Simulation summary

BiTiO3 (space group Pm-3m) was studied in PBEsol, where its volume per atom equals 12.1 Å³/atom.

Ba2SI2 (space group Ibam) was studied in PBE, where its theoretical direct band gap equals 2.743 eV.

Within LDA, TiWZn6 (space group P4/mmm) (+1% biaxial strain parallel to (001)) is found to have a DOS near EF (about ±0.2 eV) of 0.360 states/eV per atom, a strain energy per atom of 1.800 meV atom⁻¹ and an average in-plane normal stress (+ tensile, − compressive) of 2.261 GPa.

In2GaNSb2 (space group P3m1) was studied in PBE, where its bulk modulus K equals 48 GPa.

La2TaNbO8 (space group P2) (uniaxial [001] strain of +0.5%) was studied in PBEsol, where its hole effective mass mh* harmonically averaged over directions equals 1.884 m0, its strain energy per atom equals 0.154 meV atom⁻¹ and its σ (uniaxial, tension positive) equals 0.907 GPa.

TaSi2C3 (space group P3m1) (-1.6% biaxial strain in the (0001) plane) was studied in r2SCAN, where its volume per atom equals 11.3 Å³/atom.

Within r2SCAN, a freestanding sheet of Ga2Sb4Te9 is found to have a VBM depth below vacuum of 4.96 eV.

hexagonal tungsten mononitride (space group P-6m2) (-0.75% biaxial strain parallel to (0001)) was studied in AM05, where its DOS near EF (about ±0.2 eV) equals 0.490 states/eV per atom, its average Fermi velocity equals 7.388 10⁵ m/s, its strain energy per atom equals 2.638 meV atom⁻¹ and its average in-plane normal stress (+ tensile, − compressive) equals -5.103 GPa.

Ca3Sn2Te7 (space group I4/mmm) (at 2 GPa) was studied in MACE-MPA-0 (machine-learned potential), where its volume per atom equals 33.8 Å³/atom.

spinel cadmium chromium selenide (uniaxial [111] strain of -2%) was studied in PBE, where its max. atomic spin moment ms equals 2.995 μB, its strain energy per atom equals 2.464 meV atom⁻¹ and its σ (uniaxial, tension positive) equals -1.682 GPa.

MnReS4 (space group P-1) (uniaxial [001] strain of -2.25%) was studied in PBE+D3(BJ), where its strain energy per atom equals 6.143 meV atom⁻¹ and its σ (uniaxial, tension positive) equals -5.049 GPa.

2H-tungsten diselenide (space group P6_3/mmc) (uniaxial [1-100] strain of -1.6%) was studied in GW (G0W0 from PBE), where its theoretical VBM–CBM gap equals 1.23 eV. Measurements on unstrained WSe2 (2H, P63/mmc) find a band gap of 1.2 eV (bulk, indirect).

Within PBE, AuCoPtSn (space group F-43m) is found to have a net spin moment of 0.42 μ_B/atom.

Within PET-OMat-S (machine-learned potential), BaZnCO3F2 (space group P6_3/m) (+3% biaxial strain in (10-10), no Poisson relaxation) is found to have a strain energy per atom of 7.970 meV atom⁻¹ and an average in-plane normal stress (+ tensile, − compressive) of 2.929 GPa.

Within PBE, PdFe2 (space group Fmmm) (on the lattice of MnFe2) is found to have a DOS near EF (about ±0.2 eV) of 0.958 states/eV per atom, an average Fermi velocity of 3.796 10⁵ m/s, a spin polarization P close to the Fermi level of 3.24 % and a max. atomic spin moment ms of 2.375 μB.

SnSi4Ge5 (space group Cm) was studied in PBE+rVV10L, where its theoretical direct band gap equals 0.550 eV.